Computed values

the gas-phase dissociative ionization e⁻ + InMe(vinyl) → InMe⁺ + C2H3 + 2 e⁻
functional: ωB97M-V//ωB97X-D3(BJ)
remark: not checked against measurements
thermochemical threshold E$_{th}$(0 K): 8.86 eV

F atom elimination from AlF$_{2}$(NH$_{2}$) upon gas-phase electron capture to leave the AlF(NH$_{2}$)⁻ anion
functional: B2GP-PLYP-D3(BJ)//ωB97X-D3(BJ)
remark: not checked against measurements
thermochemical threshold E$_{th}$(0 K): 5.38 eV

gas-phase dissociative electron attachment e⁻ + GeMe(vinyl) → GeMe + C2H3⁻
functional: r2SCAN-D4//ωB97X-D3(BJ)
remark: not checked against measurements
thermochemical threshold E$_{th}$(0 K): 2.53 eV

gas-phase ion-pair dissociation e⁻ + ReOBr → ReBr⁺ + O⁻ + e⁻
functional: PBE0-D3(BJ)//ωB97X-D3(BJ)
remark: not checked against measurements; includes a large, rough spin-orbit shift
thermochemical threshold E$_{th}$(0 K): 12.77 eV

gas-phase dissociative ionization e⁻ + MoCl2(NCMe) → MoCl(NCMe) + Cl⁺ + 2 e⁻, NCMe: acetonitrile
functional: B2GP-PLYP-D3(BJ)//ωB97X-D3(BJ)
remark: not checked against measurements; a ground state's spin is unsure
thermochemical threshold E$_{th}$(0 K): 17.25 eV

the gas-phase dissociative ionization e⁻ + C2H5F → CH3CHF + H⁺ + 2 e⁻, parent molecule: fluoroethane
functional: PBE0-D3(BJ)//ωB97X-D3(BJ)
thermochemical threshold E$_{th}$(0 K): 17.64 eV

ionizing electron–NbCl$_{4}$(NCO) collision in the gas phase that yields the NbCl$_{4}$ cation, a neutral NCO fragment and 2 free electrons
functional: PBE0-D3(BJ)//ωB97X-D3(BJ)
remark: not checked against measurements
thermochemical threshold E$_{th}$(0 K): 10.95 eV

gas-phase dissociative ionization e⁻ + ZrCpCl3 → ZrCpCl2 + Cl⁺ + 2 e⁻
functional: B2GP-PLYP-D3(BJ)//ωB97X-D3(BJ)
remark: not checked against measurements
thermochemical threshold E$_{th}$(0 K): 17.68 eV